## MgO with a hydroxylated (111) face carrying bridging OH at an areal density of 13.1 nm⁻², B atom (bonded to 3 Cl, and to O of the surface) of intact adsorbed BCl3, coverage 1.09 per nm²
r2SCAN+rVV10 results
remark: a bond of the surface opens
smallest bond length d(B–Cl): 1.92 Å
longest B–Cl bond: 2.01 Å
d(B–O_surf): 1.36 Å
perpendicular height above the outermost heavy atom of the adsorbate-free substrate: 1.6 Å